Q: What does DFT (r2SCAN) give for Ga1 Pt3 Ti1 (C2/c, no. 15)?
A: The N(EF) is 0.38 per eV per atom.

Task: estimate the DFT (r2SCAN) result for As1 La2 P3 Pt4 (P-4m2, no. 115).
Answer: L* (CIELAB colour) 72, CIELAB a* 1, yellowness (b*) 0.00 and chroma (C*ab) 1